| Compound | Space group | Method | Result |
|---|---|---|---|
| Bi1 Sc2 | No. 139 | r2SCAN | plasma frequency 2.51 eV; rms Fermi velocity 2.95 ×10⁵ m/s; resistivity times mean free path 24.2 ×10⁻¹⁶ Ω m²; lowest plasma frequency 2.24 eV; highest plasma frequency 2.64 eV; resistivity times mean free path along best axis 22.5 ×10⁻¹⁶ Ω m² |
| H1 K1 Mn2 O9 P2 | No. 11 | r²SCAN + SOC | magnetic anisotropy constant 0.20 MJ/m³; magnetic anisotropy energy 0.12 meV per magnetic atom; magnetic anisotropy field 1.0 T; magnetic hardness parameter 0.99; bound on the energy product 52 kJ/m³; spin magnetisation 0.51 T |
| Cu6 In1 Mg1 | No. 38 | r2SCAN | electrons per atom (filled shells, Cu 3d) 9.8; band centre from the Fermi level (filled shells, Cu 3d) -3.25 eV; electrons per atom (filled shells, In 5s) 1.3; band centre from the Fermi level (filled shells, In 5s) -6.76 eV; electrons per atom (filled shells, In 5p) 3.1; band centre from the Fermi level (filled shells, In 5p) -3.81 eV |
| Au1 Cu2 Pd6 | No. 69 | r2SCAN | mean Bader charge (Pd) -0.06 e; mean Bader charge (Cu) 0.31 e; mean Bader charge (Au) -0.24 e |
| I1 K2 O6 Rb3 | No. 12 | r2SCAN | mean Bader basin volume (Rb) 25.7 Å³; mean Bader basin volume (K) 19.2 Å³; mean Bader basin volume (I) 8.9 Å³; mean Bader basin volume (O) 16.0 Å³ |
| Na3 O6 Sr2 Tc1 | No. 12 | r2SCAN | energy above hull 36 meV/atom; cohesive energy 4.66 eV/atom; density 4.34 g/cm³ |
| Cu5 S4 | No. 121 | r2SCAN | daylight through a 10 nm film 88 %; width of hyperbolic range 0.00 eV; mean interband ε2 from 800 to 2500 nm 9.5 |
| F5 Fe1 Na2 | No. 15 | HSE06 | calculated band gap 4.98 eV |